formula & case & method & remark & ¹¹⁵In nuclear quadrupole coupling constant (C_Q) [MHz] \\
\hline
indium zinc oxide (amorphous, 2 In per 1 Zn) & In atom (bonded to 5 O at 2.07 to 2.23 Å) (the higher in coupling of 2 such), quenched sample no. 5, free of defects & HSE06 on r2SCAN geometries & such values missed their lab check, which had only other elements; a learned potential made the glass & -217 \\
indium gallium oxide (amorphous, 2 In per 1 Ga) & In atom (bonded to 6 O; 2.71 Å from the defect) at interstitial H (charge -1; as a hydroxyl; nearest metals Ga at 2.4 Å, In at 2.5 Å, In at 2.7 Å, In at 2.7 Å and In at 2.8 Å) & LAK on r2SCAN geometries & such values missed their lab check, which had only other elements; a learned potential made the glass; metals trap two of the electrons, and in HSE06 such forms are almost never as stable as charge +1 & -106 \\